Computed values

TiNiGe half-Heusler; PBEsol; VRH Poisson's ratio 0.262; longitudinal sound velocity vl (polycrystalline) 6.441 km s⁻¹; vt (polycrystal) 3.656 km s⁻¹; Debye temperature ΘD from the average sound velocity 495.6 K
Nb6Cu3Ag (Amm2, No. 38), -2.25% biaxial strain in (010), no Poisson relaxation; r2SCAN (remark: without LO-TO splitting); highest phonon wavenumber at q = 0 (without LO–TO splitting) 268 1/cm
Ag2CdGeS2Se2 (Fmm2, No. 42), at the lattice parameters of Ag2CdSnS2Se2; r2SCAN; lowest zone-center optical phonon frequency (negative if imaginary) 36.04 1/cm
Ta5Zn (P-62m); PET-MAD-S 1.6 (machine-learned potential); formation energy from the elements 0.2 eV atom⁻¹
Sr2Fe2OS2Cl2 (I4/mmm, No. 139), +2% uniaxial strain parallel to [001]; v2-sregTM; theoretical band gap 0.0 eV
AgCd2GaS4 (I-42m, No. 121); mBJ; conduction-band effective mass 0.25 m₀
SrMgAg2In2 (P-3m1, No. 164); r²SCAN+SOC; DOS within ~0.2 eV of EF 0.394 states/eV per atom
OsCu5 (Cmmm, No. 65), at the lattice parameters of OsPt5; r2SCAN; lowest zone-center optical phonon frequency (negative if imaginary) 84.00 1/cm
VMo2AlC2 (P63/mmc, No. 194); SevenNet-0 (machine-learned potential); mean atomic volume 12 A^3/atom
Li6SbO5I (F-43m, No. 216), at the lattice parameters of Li6PO5I; HSE06+BSE; BSE refractive index at 589 nm 2.017
SrRh2B2N (I4/mmm, No. 139), P = 5 GPa; HSE06; theoretical band gap 0.0 eV
Pd2AuSn2 (P3m1, No. 156); r²SCAN+SOC; DOS within ~0.2 eV of EF 0.337 states/eV per atom
HgBe3S2Se2 (Pmm2, No. 25); PBEsol; Voigt–Reuss–Hill shear modulus 40.17 GPa; E_Hill 102.9 GPa; VRH Poisson's ratio 0.281; longitudinal sound velocity vl (polycrystalline) 5.028 km s⁻¹; vt (polycrystal) 2.776 km s⁻¹
Ti2Nb2CN3 (Imm2, No. 44); PBEsol; mean atomic volume 10 A^3/atom
Na3TaSe4 (I-42m); WC; theoretical band gap 2.2 eV
IrNi7 (Fm-3m, No. 225); HSE06; net magnetic moment μ 0.9 μB/atom